Calculated properties

formula, space group, theory, remark, magnetic moment per atom [μB per atom]
cubic Laves phase GdMg2, -, r2SCAN+rVV10, -, 0.00
hexagonal BaPd3Pb2, "P6mm, No. 183", DFT (r2SCAN), -, 0.00
tetragonal Fe2Co4NiCu, "I4/mmm, No. 139", DFT (r2SCAN), -, 1.72
tetragonal LaZnAs2, "P4/nmm, No. 129", DFT (r2SCAN), -, 0.00
tetragonal Ca2Cu2In, "P4/mbm, No. 127", DFT (PBE), -, 0.00
trigonal GeW3O8, "P3m1, No. 156", DFT (r2SCAN), -, 0.00
cubic RbLiWO4, "F-43m, No. 216", r2SCANh, -, 0.00
triclinic ScTi6Cl14, "P1, No. 1", r2SCAN+U+rVV10, -, 0.00
hexagonal NaAgBrCl, "P-6m2, No. 187", HSEsol, -, 0.00
tetragonal lithium beryllium phosphate, "I-4, No. 82", hybrid DFT (HSE06), -, 0.00
cubic CsNaZrF6, "F-43m, No. 216", DFT (r2SCAN), -, 0.00
Cs2PtO3, Immm, DFT (r2SCAN), -, 0.00
hexagonal Sr2Cu3Au, "P6/mmm, No. 191", DFT (r2SCAN), -, 0.00
tetragonal K2SrP4O12, "I-4, No. 82", DFT (r2SCAN), -, 0.00
orthorhombic Fe2Mo2O9, "Immm, No. 71", r2SCAN+U, -, 0.00
tetragonal TlCuMnS2, "I-4m2, No. 119", DFT (r2SCAN), -, 0.00
cubic ScAuSi, "F-43m, No. 216", r2SCAN+rVV10, -, 0.00
orthorhombic SrCeN2, "Pmmm, No. 47", DFT (r2SCAN), -, 0.00
Ba3InS4Cl, I4/mcm, DFT (r2SCAN), -, 0.00
orthorhombic MnNbAsO2, "Ama2, No. 40", DFT (r2SCAN), -, 0.00
trigonal Na8Li25F33, "P-3m1, No. 164", r2SCAN+rVV10, -, 0.00
BaCoMnOS2, Pmm2, DFT (r2SCAN), -, 0.00
spinel cadmium iron oxide, -, DFT (PBE), -, 0.00
orthorhombic LaAuZnGe, "Amm2, No. 38", DFT (r2SCAN), -, 0.00
monoclinic LiCu2O2, "C2/m, No. 12", DFT (r2SCAN), -, 0.00
triclinic Al2TiVO6, "P1, No. 1", r2SCAN+U, -, 0.30
tetragonal SmFeN2, "P4/mmm, No. 123", DFT (r2SCAN), 4f moments left out, 0.00
monoclinic Na2FeOsO6, "P21/c, No. 14", DFT (r2SCAN), -, 0.40
rhombohedral dimanganese trioxide, "R-3, No. 148", DFT (PBE), -, 0.00
tetragonal LaMgGe, "P4/nmm, No. 129", DFT (r2SCAN), -, 0.28
tetragonal RbF·2H2O, "I4mm, No. 107", r2SCAN+rVV10, -, 0.00
rhombohedral BaCd2WO6, "R3, No. 146", PBE0, -, 0.00